Within PBEsol+U, Zn2SeO [P-4m2] is found to have a bulk elastic modulus of 97 GPa.
Within MACE-MPA-0 (machine-learned potential), Hf6 Zn7 [No. 166] is found to have a bulk elastic modulus of 106 GPa.
Pd1 Sr5 [No. 123] was studied in SevenNet-0 (machine-learned potential), where its bulk elastic modulus equals 16 GPa.
Within vdW-DF-C09, Al1 Fe1 Mn1 Mo1 [No. 216] is found to have a bulk elastic modulus of 255 GPa.
Within r²SCAN, CaHfN2O8 [P-3] is found to have a bulk elastic modulus of 69 GPa.
Pd2 Sc7 Te2 [No. 44] was studied in PET-OMat-S (machine-learned potential), where its bulk elastic modulus equals 74 GPa.
Hg1 Li2 S2 Se2 Si1 [No. 42] was studied in GGA-PBEsol, where its bulk elastic modulus equals 40 GPa.
Within HSE06, Rh7Ag [Fm-3m] is found to have a bulk elastic modulus of 256 GPa.
Within r²SCAN, HfAuGa [P-62m] is found to have a bulk elastic modulus of 141 GPa.
Au2 Cu7 Sn3 [No. 156] was studied in SevenNet-0 (machine-learned potential), where its bulk elastic modulus equals 89 GPa.
Within PET-OMAD-S (machine-learned potential), Ca2 Hf1 S4 [No. 55] is found to have a bulk elastic modulus of 60 GPa.
Within SevenNet-0 (machine-learned potential), Al1 B2 Er1 O6 [No. 148] is found to have a bulk elastic modulus of 161 GPa.
ordered Mo3Sn0.5Ge0.5 [No. 123] was studied in HSE06, where its bulk elastic modulus equals 242 GPa.
Within GGA-PBEsol, In3 La4 Mg1 [No. 166] is found to have a bulk elastic modulus of 49 GPa.
Al1 C2 Hf4 Ru1 [No. 187] was studied in PET-OMat-S (machine-learned potential), where its bulk elastic modulus equals 152 GPa.
Ag2 Pt3 Ti1 [No. 65] was studied in HSE06, where its bulk elastic modulus equals 165 GPa.
Within GGA-PBEsol, Ba3 S4 Zn1 [No. 167] is found to have a bulk elastic modulus of 45 GPa.
Within PET-OMAD-S (machine-learned potential), MgSbSe2I [C2/m] is found to have a bulk elastic modulus of 32 GPa.
YSc2Au3 [P4/mmm] was studied in PET-OMAD-S (machine-learned potential), where its bulk elastic modulus equals 101 GPa.
Within MACE-MPA-0 (machine-learned potential), Co1 Cu5 [No. 10] is found to have a bulk elastic modulus of 139 GPa.
Within GGA-PBEsol, AuGeSb [F-43m] is found to have a bulk elastic modulus of 90 GPa.
Within GGA-PBEsol, In4B2P3As3 [P3m1] is found to have a bulk elastic modulus of 71 GPa.
Within PET-MAD-S 1.6 (machine-learned potential), Ir1 Ru2 Ti3 [No. 139] (I4/mmm ordering, 67% unlike pairs) is found to have a bulk elastic modulus of 165 GPa.
Within GGA-PBEsol, Zn4Sn2S3Se3 [Cm] is found to have a bulk elastic modulus of 18 GPa.